Computed values

C1 Sn7 in P-43m, cubic, (001) biaxial strain, ε = -4.5% by DFT-PBE -> DOS within ~0.2 eV of EF 0.355 states/eV per atom, E_strain 18.69 meV atom⁻¹, half-trace of the in-plane stress tensor (compression negative) -2.243 GPa
S3 Se1 Sn2 Zn2 in P3m1, trigonal, at the lattice parameters of Hg2Zn2S3Se by WC -> DOS within ~0.2 eV of EF 0.105 states/eV per atom
Al1 Au1 O2 in P3m1, trigonal by PBE+D3(BJ) -> average Fermi velocity 1.475 10⁵ m/s
Co1 Fe6 Pt1 in R-3m, rhombohedral by EAM (force field) -> cell volume per atom 11.5 Å³ per atom
CuAlO2 in R3m by SevenNet-0 (machine-learned potential) -> shear modulus (VRH average) 35.99 GPa, Young's modulus (Voigt–Reuss–Hill average) 98.52 GPa, second-order elastic constant C11 191.0 GPa, second-order elastic constant C12 101.1 GPa, second-order elastic constant C13 91.07 GPa, second-order elastic constant C33 179.1 GPa
Li5 O5 Ta1 in C2/m, monoclinic by optB88-vdW (remark: doubtful) -> me* 0.99 m_e
SnZrS4, sheet by r²SCAN+rVV10 -> me* 0.77 m_e
Fe1 Ni6 Os1 in C2/m, monoclinic, (001) biaxial strain, ε = -1.5% by DFT-PBE -> DOS within ~0.2 eV of EF 1.122 states/eV per atom, spin polarization ratio near the Fermi energy -17.02 %, largest on-site spin moment 2.882 μ_B, E_strain 5.674 meV atom⁻¹, half-trace of the in-plane stress tensor (compression negative) -5.546 GPa
Al2 Au1 in I4/mcm, tetragonal, (110) biaxial strain, ε = +2.25% by DFT-PBE -> DOS within ~0.2 eV of EF 0.357 states/eV per atom
Li2 Na1 Sb1 in Fm-3m, cubic, at the lattice parameters of Li2NaBi by PET-OMAD-S+D3(BJ) (machine-learned potential) -> frequency of the lowest Γ-point optical mode (negative values denote imaginary frequencies) 143.2 cm⁻¹
BaCaRe2H18 in P-3m1, +3.6% uniaxial strain along [0001], other dimensions held by DFT-PBE -> mh* (harmonic average over directions) 0.687 m_e, E_strain 1.822 meV atom⁻¹, uniaxial normal stress (compression negative) 2.723 GPa
Pb1 S1 Se1 Zn1 in P3m1, trigonal by PET-OMat-S (machine-learned potential) -> cell volume per atom 29.1 Å³ per atom